DFT results

crystal; space group; case; functional; remark; result
amorphous ternary oxide containing indium and zinc in a mole ratio of 5 to 1; -; "O atom (bonded to 3 In and 1 Zn; 3.55 Å from the defect) at an O vacancy holding two H (charge +2; as one H on metal and a hydroxyl; the missing O was bonded to 3 In; nearest metals In at 2.1 Å, In at 2.1 Å, In at 2.3 Å, In at 3.4 Å and In at 3.6 Å)"; HSE06 on r2SCAN geometries; "such values missed their lab check; a learned potential made the glass; includes a lasting rearrangement of the glass"; C_Q(¹⁷O) -0.82 MHz
surface reaction MoO(NH3)Cl(ads) → MoOCl(ads) + NH3(ads) on Mo/N-terminated β-Mo2N(001); -; -; harmonic transition-state theory on r2SCAN+rVV10//rev-vdW-DF2; "the same calculation in rev-vdW-DF2 missed its lab check on barriers; the program warned about an electronic state"; common logarithm of the rate constant of the back reaction in s⁻¹ per site, at 300 °C and unit coverages 6.4
low-density amorphous InGaZnO4 (4.75 g/cm³); -; "Zn atom (neighbours O at 1.86, 1.87 and 1.94 Å; nearest metal Zn at 3.07 Å; 2.03 Å from the defect) at an O vacancy (charge +2; the missing O was bonded to 1 In and 3 Zn; nearest metals In at 2.0 Å, Zn at 2.0 Å, Zn at 2.3 Å, Zn at 3.1 Å and Zn at 3.2 Å)"; DFT-r2SCAN; "such values missed their lab check; a learned potential made the glass"; "C_Q(⁶⁷Zn) 57.1 MHz; electric field gradient asymmetry parameter 0.31"
polar orthorhombic (Pca21) ZrO2 with Sm on 18.8% of the cation sites and compensating vacancies on 4.69% of the O sites; -; zero stress, single Zr26Sm6O61 SQS, single domain, axis 1 ∥ long axis, axis 3 ∥ P (fluorite reference); r2SCAN+rVV10; "not checked against measurements; the polar phase is strongly distorted"; "e33 0.07 C/m2; e31 0.18 C/m2; e32 -0.50 C/m2; e15 0.23 C/m2; e24 0.65 C/m2"
Si0.5Ge0.5(100)-(2×1):Cl (1 Cl per dimer atom); -; AsH3 adsorbed, supercell area of 1.22 nm²; r2SCAN+rVV10; one random arrangement of the alloy; d(As_ads–Cl_surf), shortest 3.63 Å
Si-Si bond cleavage in SiH2(SiH3)-SiH3 (a cluster model of silicon) by NH2O⁻ in aqueous solution; -; 3 additional explicit water molecules, 1 M etchant, associative mechanism; DLPNO-CCSD(T)/CBS//B3LYP-D4 plus ωB97M-V/SMD solvation; this method missed its lab check; "ΔGRC relative to isolated reactants (T = 25 °C) 26.2 kJ/mol; G(TS1) − G(separated reactants) for Si–O formation at 25 °C 28.4 kJ/mol; G(first intermediate, adduct) − G(separated reactants) at 25 °C 12.7 kJ/mol; free energy of the second transition state (Si–Si bond breaking) with respect to the isolated reactants at 25 °C 47.0 kJ/mol; relative free energy of the bond-cleaved second intermediate bearing a new group on its center (25 °C, sum of isolated reactants set to zero) 48.0 kJ/mol; TS3 free energy referenced to the free reactants (H transfer, 25 °C) 73.2 kJ/mol"
LuPdAl; P-62m; (0001) top surface, current in that plane and perpendicular to [11-20], single crystal with fully diffuse surfaces; PBEsol + a Boltzmann size-effect model; "not checked against measurements; its bulk resistivity comes from a calculation that missed its lab check; the lattice has imaginary phonons at 295 K in one or more functionals"; "electrical resistivity at T = 295 K for a square cross-section interconnect line with 5 nm width 71.7 micro-ohm cm; electrical resistivity at T = 295 K for a square cross-section interconnect line with 10 nm width 54.8 micro-ohm cm; electrical resistivity at T = 295 K for a square cross-section interconnect line with 20 nm width 46.4 micro-ohm cm"
amorphous SiO2 with 4.1 OH per nm²; -; etch step (*O)2SiF2 + HF(g) + H2O(g) → (*O)SiF3 + *OH + H2O(g) (HF breaking the Si-O back bond, with H2O as the proton's relay), at a site where one Si atom starts bonded to F at 1.58, F at 1.58, O at 1.59, O at 1.61 Å, 1.45 nm² cell; ωB97M-V//r2SCAN+rVV10; "r2SCAN+rVV10 missed its lab check on barriers; one patch of a glass that a learned potential made; one site of one small amorphous model; the reference surface relaxed to a lower form; the surface is metastable, as it has a lower form"; "barrier height measured from the adsorbed state 0.71 eV; ETS relative to the separated reactants -0.45 eV; barrier for the reverse step, starting from an intermediate 0.67 eV"